TiPtAu7 (Imm2, #44) by HISS (remark: doubtful: it includes the strain energy of another functional's geometry) => ΔH_mix relative to TiPt8 (I4/mmm) and TiAu8 (I4/mmm) 5.110 meV per atom
TiPt5Au3 (Imm2) by HISS (remark: doubtful: it includes the strain energy of another functional's geometry) => ΔH_mix relative to TiPt8 (I4/mmm) and TiAu8 (I4/mmm) -1.098 meV per atom